First-principles data

r2SCAN predicts that a Si vacancy with added H near the interface of SiO₂ on the polar faces of 4H-SiC (4H-SiC(0001) Si-face/SiO₂, interface no. 1, 0.7 Å on the semiconductor side) (remark: one site in one model; a metastable level in HSE06; the passivant doesn't stay bonded at the defect; the defect moves or rebonds away from this site; includes a wider rearrangement of the stack; its depth differs with its charge; the same calculation in HSE06 missed its lab check) has a (+3/+2) charge transition level above the VBM of 4H-SiC of 0.74 eV.